Computed values

## YRuIr (Imma), +3% biaxial (001) strain at constant perpendicular cell length
DFT-PBEsol results
remark: without LO-TO splitting
top zone-centre optical mode: 205 1/cm

## MgCd2ZnSe4 (Pm)
r²SCAN+D3(BJ) results
mean high-frequency relative permittivity: 5.725
long-wavelength refractive index n∞ averaged over polarisation directions: 2.393

## Zn7S2Se2Te3 (C2/m), using the Sn7S2Se2Te3 cell parameters
MACE-MPA-0 (machine-learned potential) results
min. optical phonon freq. at Γ (imag. as negative): -82.99 1/cm

## InAlMo2O8 (P-3m1)
SevenNet-l3i5 (machine-learned potential) results
remark: without LO-TO splitting
top zone-centre optical mode: 931 1/cm

## HfRhPdCu (Pmmm)
PET-OMAD-S (machine-learned potential) results
remark: without LO-TO splitting
top zone-centre optical mode: 207 1/cm

## HgZn5Te6 (C222)
PBEsol+D3 results
remark: doubtful: it includes the strain energy of another functional's geometry
enthalpy of formation: -0.18 eV/atom

## AuGaTe2 (I-42d), +3.6% strain along [110], no Poisson relaxation
DFT-r2SCAN results
strain energy: 10.38 meV/atom
stress along the uniaxial loading direction (positive for tension): 2.949 GPa

## ordered Mg0.25Cd0.75At2 (I-42m)
PET-MAD-S 1.6+D3(BJ) (machine-learned potential) results
average volume per atom: 42.6 Å³ per atom

## AuAg4 (I4/m)
EAM (force field) results
min. optical phonon freq. at Γ (imag. as negative): 91.79 1/cm

## CsRbCdZn2O4 (Cm)
DFT-HSE06 results
calculated bandgap: 2.58 eV

## Ac4Se3SBr4 (I-42m)
DFT-r2SCAN results
ρ: 6.107 g cm⁻³
⟨dNN⟩: 3.137 Å
cell parameter a: 7.395 Å
lattice parameter c: 14.88 Å
mean separation ⟨d⟩ between sulfur and its 4 closest neighbors: 3.002 Å
mean separation ⟨d⟩ between selenium and its 4 closest neighbors: 3.067 Å

## PdNi2InSb (P3m1), pressure: 10 GPa
DFT-r2SCAN results
ΔV/V: -6.153 %

## TaNiGe (P-6m2)
DFT-r2SCAN results
average DOS within approximately ±0.2 eV of the Fermi level: 0.564 states/eV per atom
average vF: 2.469 10⁵ m/s

## diamond (C), (110) plane strained biaxially by -2.4%
AIREBO (force field) results
strain energy: 29.84 meV/atom
mean in-plane normal stress in the tension-positive convention: -37.62 GPa

## Cu2NiO2 (P-3m1)
DFT (LDA) results
average DOS within approximately ±0.2 eV of the Fermi level: 0.531 states/eV per atom
spin polarisation near the Fermi level: 54.51 %
largest atomic spin magnetic moment: 0.782 μB

## PbSi5C6 (P-4m2)
DFT-r2SCAN results
remark: doubtful
κph ∥ c at 300 K: 32.53 W/(m·K)

## Bi2Si2O7 (C2/m), pressure: 12 GPa
optB88-vdW results
average volume per atom: 12.4 Å³ per atom

## Pb3Sn3Se2Te4 (C2/m)
mBEEF results
hole conductivity effective mass (directional harmonic mean): 0.075 mₑ

## LiBiSSe (R3m)
DFT-HSE06 results
calculated bandgap: 1.83 eV

## InAl3Bi4 (P3m1)
DFT-PBEsol results
min. optical phonon freq. at Γ (imag. as negative): 25.17 1/cm

## CaPt3Cu2 (P6/mmm)
DFT (LDA) results
remark: doubtful
average DOS within approximately ±0.2 eV of the Fermi level: 0.503 states/eV per atom

## BeHg3S2Se2 (Fmm2)
DFT-HSE06 results
enthalpy of formation: -0.44 eV/atom

## HfRuI6 (P-31m), (0001) plane strained biaxially by +1.5%
rVV10 results
min. optical phonon freq. at Γ (imag. as negative): -50.24 1/cm

## BaSr3Ca2O6 (C2/m)
r²SCAN0 results
remark: doubtful: it includes the strain energy of another functional's geometry
formation energy referenced to the P4/mmm phases of SrCaO2 and BaSrO2: 3.339 meV/atom